Simulation summary

| Compound | Space group | System | Functional | Remark | Result |
|---|---|---|---|---|---|
| hafnon (HfSiO<sub>4</sub>) | - | Si on the Hf site, charge +1, spin 1/2, about C1 symmetry, nucleus: O with 1 Si at 1.63 Å and 2 Hf at 2.13 to 2.23 Å, 2.67 Å from the atom with the most spin | r2SCAN on HSE06 geometries | a lower, rearranged state exists; in a test radical the isotropic part was over 25% off the all-electron value | isotropic ¹⁷O hyperfine constant A<sub>iso</sub> -7.05 MHz; ¹⁷O axial hyperfine parameter b with A∥ = a + 2b -8.26 MHz |
| monoclinic HfO2 | P21/c | Cu on Hf's site, charge 0, spin 1/2, about C1 symmetry, nucleus: O with 1 Cu at 1.86 Å and 2 Hf at 2.13 to 2.17 Å, 2.77 Å from the atom with the most spin | DD-PBE0 on HSE06 geometries | a lower, rearranged state exists | isotropic ¹⁷O hyperfine constant A<sub>iso</sub> -6.55 MHz; ¹⁷O axial hyperfine parameter b with A∥ = a + 2b -4.43 MHz; ¹⁷O nuclear quadrupole coupling e²Qq/h -7.24 MHz; Voronoi atomic spin population ρ 0.025 electrons |
| InGaZnO<sub>4</sub> | #10 | defect pair of Ga on the Zn site and a vacancy on the Zn sublattice, Ga and Zn ordered in rows, charge 0, spin 1/2, about Cs symmetry, nucleus: O with 3 In at 2.22 Å, with the most spin | r2SCAN on HSE06 geometries | this charge is never the stable one; in a test radical the isotropic part was over 25% off the all-electron value | isotropic ¹⁷O hyperfine constant A<sub>iso</sub> -84.4 MHz; ¹⁷O axial hyperfine parameter b with A∥ = a + 2b -104 MHz |
| quartz (SiO<sub>2</sub>) | #154 | substitutional As on the Si site, charge 0, spin 1/2, about C2 symmetry, nucleus: O with 2 Si at 1.61 to 1.62 Å, 4.17 Å from the atom with the most spin, mean of 2 alike | HSE | this charge is never the stable one | isotropic ¹⁷O hyperfine constant A<sub>iso</sub> -3.50 MHz; ¹⁷O axial hyperfine parameter b with A∥ = a + 2b -2.66 MHz; ¹⁷O nuclear quadrupole coupling e²Qq/h -4.98 MHz; EFG asymmetry parameter η 0.30; Voronoi atomic spin population ρ 0.014 electrons; p-projected spin magnetization within the atom's PAW sphere 0.012 electrons |
| beta-Ga<sub>2</sub>O<sub>3</sub> | - | substitutional As on the O site, charge +2, spin 1/2, on the O site with 3 Ga at a mean 1.91 Å, about C1 symmetry, nucleus: O with 4 Ga at 1.89 to 2.14 Å, 3.03 Å from the atom with the most spin | PBEsol on HSE06 geometries | this charge is never the stable one | isotropic ¹⁷O hyperfine constant A<sub>iso</sub> -14.9 MHz; ¹⁷O axial hyperfine parameter b with A∥ = a + 2b -5.72 MHz; ¹⁷O nuclear quadrupole coupling e²Qq/h -2.60 MHz; Voronoi atomic spin population ρ 0.039 electrons |
| sapphire (Al<sub>2</sub>O<sub>3</sub>) | - | defect pair of substitutional Ge on the Al site and a H interstitial, charge -1, spin 1/2, about C3 symmetry, nucleus: O with 3 Al at 1.83 to 1.91 Å and 1 Ge at 1.95 Å, 1.95 Å from the atom with the most spin, mean of 3 alike | PBEsol on HSE06 geometries | - | isotropic ¹⁷O hyperfine constant A<sub>iso</sub> -49.8 MHz; ¹⁷O axial hyperfine parameter b with A∥ = a + 2b -10.4 MHz; ¹⁷O nuclear quadrupole coupling e²Qq/h 2.38 MHz; Voronoi atomic spin population ρ 0.065 electrons |
| rutile SnO<sub>2</sub> | #136 | substitutional Mg on the Sn site, charge 0, spin 1, about C2v symmetry, nucleus: O with 2 Sn at 2.03 Å and 1 Mg at 2.07 Å, 2.89 Å from the atom with the most spin, mean of 2 alike | HSE | - | isotropic ¹⁷O hyperfine constant A<sub>iso</sub> -3.88 MHz; ¹⁷O axial hyperfine parameter b with A∥ = a + 2b -2.61 MHz; ¹⁷O nuclear quadrupole coupling e²Qq/h 5.57 MHz; EFG asymmetry parameter η 0.64; Voronoi atomic spin population ρ 0.040 electrons; PAW-sphere s spin population of the atom 0.001 electrons |
| monoclinic ZrO<sub>2</sub> | #14 | substitutional Cu on the Zr site, charge +2, spin 3/2, about C1 symmetry, nucleus: O with 1 Cu at 1.84 Å and 2 Zr at 2.36 to 2.42 Å, with the most spin | r2SCAN on HSE06 geometries | a lower, rearranged state exists; the ground state is unsure; in a test radical the isotropic part was over 25% off the all-electron value | isotropic ¹⁷O hyperfine constant A<sub>iso</sub> -34.9 MHz; ¹⁷O axial hyperfine parameter b with A∥ = a + 2b -37.2 MHz |